Formula & Case & Functional & Remark & Result \\
\hline
chlorinated ($\bar{1}$11) facet of m-HfO$_2$ carrying 9.2 Cl per square nanometre & ligand transfer Cl* + HCOOH → HCOO* + HCl, which hands HCOO to a top Hf atom (originally bonded to 4 O and 3 Cl), 1.31 nm² surface cell & r²SCAN+rVV10 & this method missed its lab check on barriers; a lower path may exist; includes the strain of a crowded layer & activation barrier (from the adsorbed state) 1.19 eV; transition-state energy (relative to the separated reactants) 0.68 eV \\
Al(111) + 3.6 Cl nm⁻² (terrace) & etch step *AlCl2 + *Cl → AlCl3(g) (the Al is an adatom, and takes Cl from the terrace), 1.10 nm² surface cell & r²SCAN+rVV10 & not checked against measurements & activation barrier 0.11 eV; overall barrier (largest rise from any state to a later one, desorption included) 1.25 eV \\
silicon (100) surface, 2×1 dimer reconstruction, with one hydrogen atom on each dimer atom & reaction Si-H* + MoOF4 → Si-F* + MoHOF3, 1.18 nm² supercell & r²SCAN+rVV10 & this method missed its lab check on barriers; an electron probably moves on adsorption & activation barrier (from the adsorbed state) 0.90 eV \\
Ru(0001) clean surface & reaction aniline → NHPh* + H* (dissociative adsorption), 1.01 nm² surface cell & RPBE//r²SCAN+rVV10 & r2SCAN+rVV10 missed its lab check on barriers & activation barrier (from the adsorbed state) 0.90 eV; transition-state energy (relative to the separated reactants) 0.02 eV; reverse barrier 0.60 eV \\
OH-terminated amorphous SiO$_2$ (4.1 OH nm⁻²) & reaction OH* + tBuCOOH → O2CtBu* + H2O (tBuCOOH = pivalic acid), 1.45 nm² supercell & r²SCAN+rVV10 & this method missed its lab check on barriers; one patch of a glass that a learned potential made; the saddle covers only part of the step; the slab has a lower form & activation barrier (from the adsorbed state) 1.21 eV; transition-state energy (relative to the separated reactants) -0.11 eV \\
bare Re(0001) surface & etch step HF(g) → F (on 3 Re) + H (on 3 Re) (HF breaking its H-F bond), 1.05 nm² surface cell & r²SCAN+rVV10 & not checked against measurements & activation barrier (from the adsorbed state) 0.25 eV; transition-state energy (relative to the separated reactants) -0.08 eV; reverse barrier 1.51 eV; overall barrier (largest rise from any state to a later one) 0.25 eV \\
amorphous WO3 with 4.1 OH per nm² (a model of tungsten's native oxide) & reaction OH* + EtOH → OEt* + H2O (EtOH = ethanol), 1.46 nm² cell & r²SCAN+rVV10 & this method missed its lab check on barriers; one patch of a glass that a learned potential made & activation barrier (from the adsorbed state) 1.41 eV; transition-state energy (relative to the separated reactants) 0.40 eV \\
β-Si$_3$N$_4$ (0001) surface with NH$_2$ and NH densities of 6.0 and 6.0 nm⁻², respectively & reaction N-H* + AlMe2(OiPr) → N-AlMe(OiPr)* + CH4 (first ligand exchange), 1.50 nm² surface cell & RPBE//r²SCAN+rVV10 & r2SCAN+rVV10 missed its lab check on barriers & activation barrier (from the adsorbed state) 1.16 eV; transition-state energy (relative to the separated reactants) 0.75 eV; reverse barrier (from the adsorbed products) 1.40 eV \\
bare C54-TiSi$_2$(001) slab & reaction Ru(chd)(CO)3 → Ru(chd)(CO)2* + CO* (with further changes of bonds; Ru(chd)(CO)3 = tricarbonyl(1,3-cyclohexadiene)ruthenium), 1.57 nm² supercell & r²SCAN+rVV10 & this method missed its lab check on barriers; includes a rearrangement of the surface; other bonds change too; the adsorbed molecule has a nearly broken bond; the slab has a lower form & activation barrier (from the adsorbed state) 0.74 eV \\
bare W(110) surface & reaction BuCHCH2 → C6H11* + H* (by C-H scission; BuCHCH2 = 1-hexene), 1.13 nm² supercell & optB88-vdW//r²SCAN+rVV10 & r2SCAN+rVV10 missed its lab check on barriers & activation barrier (from the adsorbed state) 0.35 eV; transition-state energy (relative to the separated reactants) -1.61 eV \\
bare Mo(110) surface & reaction Ru(EtCp)(NC4H4) → C11H12NRu* + H* (by C-H scission; Ru(EtCp)(NC4H4) = (ethylcyclopentadienyl)(pyrrolyl)ruthenium), 1.12 nm² supercell & RPBE//r²SCAN+rVV10 & r2SCAN+rVV10 missed its lab check on barriers; the adsorbed molecule has a nearly broken bond & activation barrier (from the adsorbed state) 0.54 eV \\
bilayer-stepped 4H-SiC(000$\bar{1}$), otherwise H-saturated & reaction CH3* + H* → CH2* + H2(g) (elimination from an adsorbed fragment; the group's H leaves with the other site's H, and its C atom bonds to that site) at an atom of a step's edge and the lower terrace's nearest (Si-CH3 and C-H), 2.62 nm² surface cell & r²SCAN+rVV10 & not checked against measurements & activation barrier 4.39 eV; reverse barrier (from the adsorbed products) 1.80 eV \\